Computed values

Q: What does HSE06 give for a (100)-oriented In3Al2N2P3 surface [#44] (7.5 Å thick)?
A: The theoretical smallest direct gap is 1.299 eV.

Task: estimate the PBEsol result for Al substituting for Ga (next to 2 As and 2 P) in InGa3PAs3 [Amm2] (1 in 12).
Answer: theoretical gap between filled and empty levels 0.167 eV

Q: What does PET-MAD-S 1.6 (machine-learned potential) give for a cadmium-on-gold substitution (next to 7 Ag, 3 Au and 2 Sn) in Au5Ag5Sn2 [#12] (site fraction 1/15)?
A: The substitution energy is -0.10 eV.

Q: What does HSE06 give for Ag substituting for Mo in TiWMo2Si8 [P4/mmm] (1 in 8)?
A: The substitution energy is 4.56 eV.

Q: What does LDA give for the (010) surface of BaI4 [P-1] (15.7 Å film)?
A: The theoretical smallest direct gap is 1.523 eV.

Task: estimate the r2SCAN result for Sn substituting for Al (site 3 of 3) in GaAlAs2 [P3m1] (1 in 9) (remark: doubtful).
Answer: theoretical widest gap near the Fermi level 0.917 eV

Q: What does PET-MAD-S 1.6 (machine-learned potential) give for W2Mo3N5 [#187]?
A: The bulk modulus is 303 GPa.

Q: What does r²SCAN+D3(BJ) give for a nanosheet of Ti3Te2 [#139] (3 ML)?
A: The work function is 4.16 eV.

Q: What does HSE06 give for a neutral germanium-on-arsenic antisite in La4GeAsS2 [#10] (periodic cell with 32 atoms)?
A: The density of states within about 0.4 eV of the Fermi level is 0.202 states/eV per atom.

Q: What does HISS give for a nanosheet of Ti2PSe2 [#166] (2 ML) (remark: doubtful)?
A: The work function is 5.43 eV.

Task: estimate the BEEF-vdW result for a neutral arsenic-site vacancy (site 1 of 3) in Ga4BAs3Sb2 [#160] (periodic cell with 40 atoms) (remark: doubtful: the moment doesn't fit the electron count, so bands are partly filled on this k-mesh).
Answer: net spin moment of the cell 0.556 μB and largest spin moment on one atom 0.086 μB

Q: What does rigid-ion Morse (force field) give for a (100)-oriented lithium metazirconate surface [#65] (10.5 Å thick)?
A: The surface energy is 1.49 J/m2.